Computed values

With OFR2, we obtain for a substitutional Cl impurity at the O site (Cl(O)) in tetragonal ZrTi2PdO (I4/mcm) (1 in 6) a D(E) averaged from about 0.4 eV below to about 0.4 eV above EF of 0.838 states/eV per atom.
With rVV10, we obtain for the neutral S vacancy (V(S)) (site 4 of 4) in monoclinic MnS2 (Pm) (24-atom cell) a D(E) averaged from about 0.4 eV below to about 0.4 eV above EF of 0.291 states/eV per atom, a spin polarization P close to the Fermi level of -2.82 %, a cell spin magnetic moment of 1.892 μ_B and a maximum atom-resolved spin moment of 2.766 μ_B.
Calculations on ZrNi4In (F-43m) with HISS yield a D(E) averaged from about 0.4 eV below to about 0.4 eV above EF of 0.547 states/eV per atom.
With HISS, we obtain for a neutral O interstitial defect (O(i)) in rhombohedral Sn3BiTe4 (R-3m) (32-atom cell) a D(E) averaged from about 0.4 eV below to about 0.4 eV above EF of 0.306 states/eV per atom.
With r2SCAN+SOC, we obtain for Mg2Ir5B2Ge (P4/mbm) a D(E) averaged from about 0.4 eV below to about 0.4 eV above EF of 0.153 states/eV per atom.
Calculations on trigonal Ir5Co9 (P3m1) with hybrid DFT (HSE06) yield a D(E) averaged from about 0.4 eV below to about 0.4 eV above EF of 0.359 states/eV per atom, a spin polarization P close to the Fermi level of -18.91 % and a maximum atom-resolved spin moment of 2.348 μ_B.
Calculations on tetragonal BaFeRhAs2 (I-4m2) with DFT (PBEsol) yield a D(E) averaged from about 0.4 eV below to about 0.4 eV above EF of 0.599 states/eV per atom.
Calculations on a substitutional Cu impurity at the Ni site (Cu(Ni)) in monoclinic Zr2NiGe2 (C2/m) (1 in 6) with optB86b-vdW yield a D(E) averaged from about 0.4 eV below to about 0.4 eV above EF of 0.530 states/eV per atom.
Calculations on a substitutional Sr impurity at the Ba site (Sr(Ba)) in hexagonal BaPdGa (P6_3/mmc) (25% Sr) with DFT (LDA) yield a D(E) averaged from about 0.4 eV below to about 0.4 eV above EF of 0.706 states/eV per atom.
With DFT (r2SCAN), we obtain for a substitutional Sn impurity at the W site (Sn(W)) in monoclinic WAs2 (C2/m) (25% Sn) a D(E) averaged from about 0.4 eV below to about 0.4 eV above EF of 0.365 states/eV per atom.
With rMS-RPBEl, we obtain for a substitutional C impurity at the N site (C(N)) (site 2 of 3) in tetragonal Ti8N4O (P-4m2) (1 in 8) a D(E) averaged from about 0.4 eV below to about 0.4 eV above EF of 0.571 states/eV per atom.
With DFT (PBEsol), we obtain for the neutral Al vacancy (V(Al)) (next to 6 Al, 6 Rh and 2 Ru) in orthorhombic RuRh3Al4 (Pmmm) (32-atom cell) a D(E) averaged from about 0.4 eV below to about 0.4 eV above EF of 0.400 states/eV per atom.
Calculations on a substitutional Zn impurity at the In site (Zn(In)) in trigonal Sc3PtAu2In3 (P31m) (1 in 9) with DFT (r2SCAN) yield a D(E) averaged from about 0.4 eV below to about 0.4 eV above EF of 0.482 states/eV per atom.
Calculations on a neutral Y antisite on the Mg site (Y(Mg)) in cubic MgYCu4 (F-43m) (24-atom cell) with DFT (LDA) yield a D(E) averaged from about 0.4 eV below to about 0.4 eV above EF of 0.542 states/eV per atom.
Calculations on LiTiPtAl (P4/nmm) with TM yield a D(E) averaged from about 0.4 eV below to about 0.4 eV above EF of 0.508 states/eV per atom.
With DFT (r2SCAN), we obtain for trigonal NbMoCo4 (P-3m1) a D(E) averaged from about 0.4 eV below to about 0.4 eV above EF of 1.177 states/eV per atom and a spin polarization P close to the Fermi level of -20.66 %.